Ti₈CoIr (P2₁/m, #11), +2.25% shear strain between [001] and [100] by PET-MAD-S 1.6 (machine-learned potential) → strain-induced change in total energy 1.379 meV per atom, shearing stress 1.235 GPa